Simulation summary

Crystal & Space group & Theory & V/N [Å3/atom] \\
\hline
Hg$_{3}$Li$_{8}$S$_{7}$ & No. 12 & r²SCAN & 19.1 \\